Formula	System	Theory	Remark	Lattice parameter a [Å]	Unit-cell edge c [Å]
hexagonal wurtzite Al0.67Sc0.33N with 8.33% anion-site P doping	fully relaxed, single Al32Sc16P4N44 SQS	LDA	not checked against measurements	3.295	5.032